formula, space group, system, method, remark, result
Au2Ga2ScY, -, "(11-20) slab, about 9 Å thick", BEEF-vdW, -, density of states within about 0.2 eV of the Fermi level 0.637 states/eV per atom
SrLa4Ag5, P4/mmm, "(110) surface, 8.0 Å film", AM05, -, density of states within about 0.2 eV of the Fermi level 1.148 states/eV per atom
(110)-oriented rock-salt NpTe surface, -, 8.6 Å film, DFT (r2SCAN), -, density of states within about 0.2 eV of the Fermi level 0.720 states/eV per atom; largest spin moment on one atom 4.314 μB
PtV8, -, "(101) slab, about 11 Å thick ({310} on the underlying cubic axes)", vdW-DF2, -, density of states within about 0.2 eV of the Fermi level 1.132 states/eV per atom
(10-10)-oriented Bi2GeZr6 surface, "P-62m, no. 189", 19.8 Å film, DFT (r2SCAN), -, density of states within about 0.2 eV of the Fermi level 0.621 states/eV per atom
(10-10)-oriented Co3IrNb2 surface, "P6_3/mmc, no. 194", 4.1 Å film, SG4, -, density of states within about 0.2 eV of the Fermi level 1.518 states/eV per atom
MgZn2Al2, I4/mmm, "(100) surface, 7.7 Å film", DFT (LDA), doubtful, density of states within about 0.2 eV of the Fermi level 0.406 states/eV per atom
(001)-oriented GeHf surface, "Fm-3m, no. 225", 21.5 Å film, DFT-PBEsol, -, density of states within about 0.2 eV of the Fermi level 0.216 states/eV per atom
(110)-oriented NiPd5 surface, "P4/mmm, no. 123", 7.7 Å film, BEEF-vdW, -, density of states within about 0.2 eV of the Fermi level 1.604 states/eV per atom; spin polarisation near the Fermi level -45.02 %; largest spin moment on one atom 0.925 μB
(100)-oriented CaLa2Ni2 surface, "Cmmm, no. 65", 4.1 Å film, DFT (r2SCAN), -, density of states within about 0.2 eV of the Fermi level 0.765 states/eV per atom
(001)-oriented Ir2Nb surface, "I4_1/amd, no. 141", 12.0 Å film, DFT (LDA), -, density of states within about 0.2 eV of the Fermi level 0.750 states/eV per atom
GaIn2NSb2, "P3m1, no. 156", -, MS1, -, density of states within about 0.2 eV of the Fermi level 0.198 states/eV per atom